Calculated properties

orthorhombic LaCo4Al in Cmmm / DFT (r2SCAN) / mean net atomic charge of La from Bader analysis 1.35 e / mean net atomic charge of Co from Bader analysis -0.52 e / mean net atomic charge of Al from Bader analysis 0.72 e
Fe3Co5 in P4/mmm / DFT (r2SCAN) / hyperbolic bandwidth 0.00 eV / mean ε2 over 800–2500 nm (interband only, no Drude term) 13
monoclinic C12H14CoLiN10O2 in C2/c / r²SCAN+rVV10 / shear modulus G 6.5 GPa / Young's modulus 17.4 GPa / Poisson's ratio σ 0.34 / D_calc 1.46 g/cm^3 / bulk modulus −V(∂P/∂V) 13.5 GPa / Ranganathan–Ostoja-Starzewski anisotropy index 5.5
hexagonal BaPdCu in P-6m2 / DFT (r2SCAN) / (ρλ)_max (worst transport axis) 44.8 ×10⁻¹⁶ Ω m²
FePd3Pt4 in I4/mmm / DFT (r2SCAN) / 450 nm reflectance 68 % / 550 nm reflectance 70 % / 633 nm reflectance 73 % / 650 nm reflectance 73 %
tetragonal HfNbN in P4/nmm / DFT (r2SCAN) / plasma frequency ωp 4.56 eV / RMS Fermi velocity 4.85 ×10⁵ m/s / resistivity–mean free path product (ρλ) 12.4 ×10⁻¹⁶ Ω m² / smallest principal plasma frequency 4.30 eV / maximum plasma frequency 4.68 eV / resistivity scaling figure of merit ρλ for the best axis 12.2 ×10⁻¹⁶ Ω m²
orthorhombic Co5Ga6 in Immm / DFT (r2SCAN) / magnetization M 0.0 Bohr magnetons per atom
tetragonal Ni2AgZn3 in P4/mmm / DFT (r2SCAN) / imaginary dielectric function ε2 (interband only) at 0.5 eV 61 / imaginary dielectric function ε2 (interband only) at 0.75 eV 28 / imaginary dielectric function ε2 (interband only) at 1 eV 20 / imaginary dielectric function ε2 (interband only) at 1.25 eV 17 / imaginary dielectric function ε2 (interband only) at 1.5 eV 16 / imaginary dielectric function ε2 (interband only) at 2 eV 9.8